crystal  symmetry  case  theory  calculated bandgap energy [eV]
hafnium molybdate  P3̄m1, no. 164  -  HSE06+D3  4.88
HfPbO4  Cmmm  on the lattice of HfSnO4  DFT-PBEsol  1.50
Ba2Ag5LaSe5S  Cm  -  hybrid DFT (HSE06)  2.01
cadmium germanium nitride  I4̄2d, no. 122  -  hybrid DFT (HSE06)  2.04
hafnium tin platinum sulfide (Hf₂Sn₂PtS₁₀)  P3̄m1, no. 164  -  TM  0.88
LiScSTe  Cc, no. 9  -  DFT (r2SCAN)  1.99
LuScTe2BrCl  Pmm2  -  DD-RSH-CAM  1.71
zinc-blende germanium carbide  F4̄3m, no. 216  -  DD-r²SCANH+SOC  2.60